Computed values

| Crystal | Space group | Functional | Result |
|---|---|---|---|
| Y2Fe3CoGe4 | No. 21 | PBEsol | density of states within about 0.2 eV of the Fermi level 0.776 states/eV per atom; spin polarisation near the Fermi level -24.72 %; largest spin moment on one atom 0.534 μB |
| K2TaAlO6 | Fm-3m | SOGGA | volume 11.8 Å³/atom |